{"compound": "α-Si3N4", "system": "point defect Al_Si, substitutional on Wyckoff letter c (multiplicity 6), nitrogen coordination number 4, mean neighbour distance 1.73 Å", "method": "r²SCAN", "shortest Al–N separation, defect charge 0 [Å]": 1.79, "Al off-site displacement, q = 0 [Å]": 0.06}
{"compound": "h-BN", "space_group": "P63/mmc", "system": "Al on B's site", "method": "HSE", "remark": "this charge state isn't settled", "shortest Al–N separation, defect charge 0 [Å]": 1.74, "Al off-site displacement, q = 0 [Å]": 0.95, "shortest Al–N separation, defect charge -2 [Å]": 1.84, "Al off-site displacement, q = -2 [Å]": 0.93}